Computed values

rhombohedral Cs1 Ga1 S2 in R-3m (keeping the CsScS2 lattice) was studied in r2SCAN (remark: without LO-TO splitting), where its highest phonon wavenumber at q = 0 (without LO–TO splitting) equals 283 1/cm.

cubic Mg1 Rh1 Ti1 Tl1 in F-43m was studied in PBEsol (remark: without LO-TO splitting), where its highest phonon wavenumber at q = 0 (without LO–TO splitting) equals 298 1/cm.

monoclinic Ge1 Pt1 V1 in P2_1/m was studied in r2SCAN (remark: without LO-TO splitting), where its highest phonon wavenumber at q = 0 (without LO–TO splitting) equals 316 1/cm.

Within r2SCAN, trigonal Ba1 O6 Pb1 W1 in P312 (remark: without LO-TO splitting) is found to have a highest phonon wavenumber at q = 0 (without LO–TO splitting) of 765 1/cm.

Within optPBE-vdW, orthorhombic Ir3 Mg1 in Imm2 (at 12 GPa) (remark: without LO-TO splitting) is found to have a highest phonon wavenumber at q = 0 (without LO–TO splitting) of 356 1/cm.

SrAg2SiTe4 in I222 was studied in PET-OMat-S (machine-learned potential) (remark: without LO-TO splitting), where its highest phonon wavenumber at q = 0 (without LO–TO splitting) equals 337 1/cm.

Within r2SCAN+D4, trigonal Ag3 Rb1 Te2 in P-3m1 (under biaxial strain of +1.6% in the (0001) plane, other dimensions fixed) (remark: without LO-TO splitting) is found to have a highest phonon wavenumber at q = 0 (without LO–TO splitting) of 222 1/cm.

orthorhombic Ga2 N1 Sb1 in Pmc2_1 (at 4 GPa) was studied in r2SCAN (remark: without LO-TO splitting), where its highest phonon wavenumber at q = 0 (without LO–TO splitting) equals 592 1/cm.

Within PET-OMat-S (machine-learned potential), tetragonal Al1 As1 Ga2 Sb2 in I-4m2 (-1% strain applied along the [110] axis) (remark: without LO-TO splitting) is found to have a highest phonon wavenumber at q = 0 (without LO–TO splitting) of 235 1/cm.

Within HISS, orthorhombic Cd3 Mg1 Te4 in Pmm2 (+3.6% shear, axes [001] and [010]) (remark: without LO-TO splitting) is found to have a highest phonon wavenumber at q = 0 (without LO–TO splitting) of 256 1/cm.

monoclinic Ag2 Ge1 S3 in Cc (biaxial ε∥ = +1%, (010) plane) was studied in PBEsol (remark: without LO-TO splitting), where its highest phonon wavenumber at q = 0 (without LO–TO splitting) equals 396 1/cm.

Within PBEsol, CaF2-type nickel disilicide (+3% uniaxial deformation along [110], cell otherwise fixed) (remark: without LO-TO splitting) is found to have a highest phonon wavenumber at q = 0 (without LO–TO splitting) of 323 1/cm.